Computed values

DFT (r2SCAN) predicts that Nb₂RhPd₆ (#12) has an electric field gradient Vzz at Nb of 1.35 ×10²¹ V/m², a (Vxx − Vyy)/Vzz at the Nb site of 0.91, a Nb quadrupolar coupling constant CQ (absolute value) of 10.5 MHz, a highest nuclear quadrupole resonance frequency of niobium of 1.62 MHz, an electric field gradient Vzz at Rh of -10.4 ×10²¹ V/m² and a (Vxx − Vyy)/Vzz at the Rh site of 0.32.
DFT (r2SCAN) predicts that Zr₂GeTe (#160) has an electric field gradient Vzz at Ge of 3.43 ×10²¹ V/m², a (Vxx − Vyy)/Vzz at the Ge site of 0.00, a Ge quadrupolar coupling constant CQ (absolute value) of 16.3 MHz, a highest nuclear quadrupole resonance frequency of germanium of 2.71 MHz, an electric field gradient Vzz at Te of 5.26 ×10²¹ V/m² and a (Vxx − Vyy)/Vzz at the Te site of 0.00.